Computed values

orthorhombic BaPtInSn₂ (Imm2, orthorhombic), (001) plane strained biaxially by +1.6% | r2SCAN | maximum first-shell bond length around indium: 2.735 angstrom | strain perpendicular to the (001) plane: -1.523 %
orthorhombic Cu₂In (Cmcm, orthorhombic), (001) plane strained biaxially by +1% | r2SCAN | maximum first-shell bond length around indium: 3.417 angstrom | strain perpendicular to the (001) plane: -0.955 %
In6PSb5 (C222), at 2 GPa | r2SCAN | maximum first-shell bond length around indium: 2.811 angstrom | ΔV/V: -3.818 %
monoclinic InGaSe₂I₂ (Cm, monoclinic), (010) plane strained biaxially by +0.75% | r2SCAN+D3(BJ) | maximum first-shell bond length around indium: 2.690 angstrom | strain perpendicular to the (010) plane: -0.197 %
orthorhombic InAlN₂ (Pmc2₁, orthorhombic), (010) plane strained biaxially by -2.4% | r2SCAN | maximum first-shell bond length around indium: 2.163 angstrom | strain perpendicular to the (010) plane: 1.872 %
orthorhombic In₃SbTe₂ (Immm, orthorhombic), under 0.5 GPa | r2SCAN | maximum first-shell bond length around indium: 3.129 angstrom | ΔV/V: -0.977 %
BiInO3 (Pna21), +2.4% biaxial strain in the (001) plane, other dimensions held | r2SCAN (remark: doubtful: two programs disagree under PBEsol) | maximum first-shell bond length around indium: 2.295 angstrom
monoclinic In₂BiSbS₂ (Cm, monoclinic), ε_[010] = -2%, uniaxial | r2SCAN+D3(BJ) | maximum first-shell bond length around indium: 2.857 angstrom | mean transverse normal strain: 0.649 %
wolframite InTaO₄ (P2/c, monoclinic), (001) plane strained biaxially by +1% | HSE06 | maximum first-shell bond length around indium: 2.260 angstrom | strain perpendicular to the (001) plane: -0.881 %
wolframite-type InVO₄ (P2/c, monoclinic), (100) plane strained biaxially by +1.5% | r2SCAN | maximum first-shell bond length around indium: 2.306 angstrom | strain perpendicular to the (100) plane: -1.413 %
monoclinic Al₂InGa₂As₅ (Cm, monoclinic), (010) plane strained biaxially by -2.4% | HSE06 | maximum first-shell bond length around indium: 2.591 angstrom | strain perpendicular to the (010) plane: 1.535 %
monoclinic InAlGa₂TeSe₃ (Cm, monoclinic), (100) plane strained biaxially by +1.6% | r2SCAN+D3(BJ) | maximum first-shell bond length around indium: 2.771 angstrom | strain perpendicular to the (100) plane: -1.111 %
monoclinic In₃Se₂S₂ (C2/m, monoclinic), (001) plane strained biaxially by -3% | r2SCAN | maximum first-shell bond length around indium: 2.833 angstrom | strain perpendicular to the (001) plane: 2.276 %
orthorhombic InAl₃P₄ (Amm2, orthorhombic), under 6 GPa | r2SCAN | maximum first-shell bond length around indium: 2.469 angstrom | ΔV/V: -6.036 %
triclinic CsYIn₂I₄Br₂ (P1, triclinic) | PBEsol | maximum first-shell bond length around indium: 3.447 angstrom
orthorhombic InGa₃N₄ (Amm2, orthorhombic) | r2SCAN | maximum first-shell bond length around indium: 2.119 angstrom
triclinic In₂Se₅S (P1, triclinic), ε_[001] = +2%, uniaxial | r2SCAN+D3(BJ) | maximum first-shell bond length around indium: 2.661 angstrom | mean transverse normal strain: -0.485 %
orthorhombic La₃In₂ (Immm, orthorhombic), (010) plane strained biaxially by -1.2% | r2SCAN | maximum first-shell bond length around indium: 3.476 angstrom | strain perpendicular to the (010) plane: 0.890 %
CaFe2O4-type SrIn₂O₄ | r2SCAN | maximum first-shell bond length around indium: 2.245 angstrom
monoclinic K₄InI₃Br₂ (C2/m, monoclinic), ε_[010] = +1%, uniaxial | r2SCAN | maximum first-shell bond length around indium: 3.486 angstrom | mean transverse normal strain: -0.106 %
monoclinic InAl₃N₃As (Pm, monoclinic), under 4 GPa | r2SCAN | maximum first-shell bond length around indium: 2.497 angstrom | ΔV/V: -2.697 %
InB3Sb2As2 (Amm2), -3% biaxial strain in the (001) plane | r2SCAN | maximum first-shell bond length around indium: 2.642 angstrom | strain perpendicular to the (001) plane: 2.065 %
monoclinic CsTlIn₂I₄ (P2/m, monoclinic), ε_[010] = -1%, uniaxial | r2SCAN | maximum first-shell bond length around indium: 3.599 angstrom | mean transverse normal strain: 0.399 %
monoclinic InSbS₄ (P2/m, monoclinic), ε_[010] = -1.5%, uniaxial | HSE06+D3 | maximum first-shell bond length around indium: 2.650 angstrom | mean transverse normal strain: 0.372 %
In5P3AsSb (Cm), +2.25% biaxial strain in the (001) plane | r2SCAN | maximum first-shell bond length around indium: 2.833 angstrom | strain perpendicular to the (001) plane: -1.996 %
orthorhombic InGa₂AlAs₄ (Pmm2, orthorhombic), (100) plane strained biaxially by +2.4% | HSE06 | maximum first-shell bond length around indium: 2.649 angstrom | strain perpendicular to the (100) plane: -1.224 %
In4As2NP (Cm), at 1 GPa | r2SCAN | maximum first-shell bond length around indium: 2.558 angstrom | ΔV/V: -1.399 %
monoclinic KInS (P2₁/m, monoclinic), (001) plane strained biaxially by +2% | r2SCAN | maximum first-shell bond length around indium: 2.908 angstrom | strain perpendicular to the (001) plane: -1.269 %
monoclinic In₂GaAlAs₃P (Cm, monoclinic), (001) plane strained biaxially by -1% | HSE06 | maximum first-shell bond length around indium: 2.652 angstrom | strain perpendicular to the (001) plane: 0.803 %
monoclinic Ba₂AuIn₃ (Cm, monoclinic), (001) plane strained biaxially by +1.5% | r2SCAN | maximum first-shell bond length around indium: 3.263 angstrom | strain perpendicular to the (001) plane: -1.260 %
monoclinic In₂AlGaAs₂Sb₂ (Pm, monoclinic), (001) plane strained biaxially by -1.5% | r2SCAN | maximum first-shell bond length around indium: 2.782 angstrom | strain perpendicular to the (001) plane: 0.972 %
InAl2PAs2 (Imm2), at 4 GPa | PBEsol | maximum first-shell bond length around indium: 2.587 angstrom | ΔV/V: -4.952 %